Simulation summary

Q: What does binary-encounter-Bethe (BEB) theory on G0W0 levels//ωB97X-D3(BJ) give for gaseous GaMe(tBu) (name: (tert-butyl)(methyl)gallium) (remark: not checked against measurements)?
A: The electron energy at the peak of the ionization cross section is 70 eV.